Crystal & Symmetry & Case & Functional & Remark & Result \\
\hline
Zr₄CuAs & No. 124 & (101) slab, slab thickness = 6.2 Å & r2SCAN & - & calculated bandgap energy 0.00 eV \\
Y₃InO & No. 194 & - & HSEsol & - & compression modulus 79 GPa \\
ferroelectric lithium niobate & No. 161 & Lu incorporated on the Nb sublattice (Lu_Nb), on 1 of 8 sublattice sites & r2SCAN+rVV10 & doubtful: it includes the strain energy of another functional's geometry & substitutional energy 3.67 eV \\
La₂Pd₃NiGa₂ & No. 156 & neutral antisite Ga on the Pd sublattice (Ga_Pd) (site 1 of 3), 32-atom supercell, referenced to the pure elements & MACE-MPA-0 (machine-learned potential) & - & defect formation energy 0.56 eV \\
TiFe2Al & P4/mmm & neutral O interstitial, 32-atom cell, from the pure elements & r2SCAN+rVV10 & doubtful: it includes the strain energy of another functional's geometry & defect formation energy -2.74 eV \\
SnSi2Ge3 & Pm & Ga substituting for Si (site 4 of 4), 12.5% Ga & r2SCAN & - & lattice parameter along the a axis 7.083 Å; unit-cell edge length b 4.011 Å; c lattice constant 9.976 Å; average bond length at the dopant site (4 nearest neighbors) 2.452 Å; relative change in volume per atom 0.388 % \\
rock salt indium nitride & - & Pd incorporated on the In sublattice (Pd_In), dopant: Pd, 12.5% & r2SCAN & - & lattice parameter along the a axis 4.628 Å; average bond length at the dopant site (6 nearest neighbors) 2.278 Å; relative change in volume per atom -1.731 % \\
Sr₂ZrPbO₆ & No. 14 & Bi incorporated on the Zr sublattice (Bi_Zr), on 1 of 4 sublattice sites & MACE-MPA-0 (machine-learned potential) & - & substitutional energy 7.06 eV \\